Simulation summary

tetragonal Ba2MnWO6 in No. 139 was studied in HSE06 (remark: not the ground state), where its volume equals 13.8 Å³ per atom.

trigonal Ta3Co7FeAl in No. 156 was studied in SevenNet-0 (machine-learned potential), where its lowest optical phonon at the zone centre (negative if imaginary) equals 35.11 cm⁻¹.

Within HSE06, monoclinic In2O3 in No. 12 (pressurized to 8 GPa) is found to have a calculated smallest direct gap of 2.462 eV. When In2O3 (Ia-3) is measured, the optical gap is 3.75 eV (undoped).

Within PBE0, trigonal AlBN2 in No. 156 ((0001) in-plane biaxial strain of +1.5%) is found to have a calculated band gap of 6.44 eV.

Within SCAN, C12H12S4 in P21/c is found to have a mean electron effective mass of 2.89 electron masses.

trigonal InGa5P2Sb4 in No. 156 was studied in N12, where its formation energy equals -0.11 eV per atom.

Within HSE06, rhombohedral Al2CO in No. 166 is found to have a calculated band gap of 1.77 eV.

Within PET-OMat-S (machine-learned potential), tetragonal Ir8Ge in No. 139 ((110) in-plane biaxial strain of +1%) is found to have a volume of 14.7 Å³ per atom.

Within PBEsol, tetragonal GdNiSi in No. 109 is found to have a density of states within about 0.2 eV of the Fermi level of 0.740 states/eV per atom, a spin polarisation near the Fermi level of 8.07 % and a largest spin moment on one atom of 6.971 μB.

trigonal ScZrTaO6 in No. 163 was studied in PBEsol, where its elastic constant C13 equals 112.4 GPa, its elastic constant C33 equals 194.1 GPa, its elastic constant C44 equals 91.55 GPa, its Poisson's ratio (Hill average) equals 0.287, its longitudinal speed of sound in a polycrystal equals 6.795 km/s and its transverse speed of sound in a polycrystal equals 3.715 km/s.

Within HSE03, rhombohedral ordered NbGa0.5Al1.5 in No. 166 is found to have an elastic constant C44 of 92.19 GPa, a Poisson's ratio (Hill average) of 0.244, a longitudinal speed of sound in a polycrystal of 6.772 km/s, a transverse speed of sound in a polycrystal of 3.943 km/s and an elastic Debye temperature of 521.4 K.

Within HISS, rhombohedral Zn2HfSiO6 in No. 146 is found to have a bulk modulus of 239 GPa.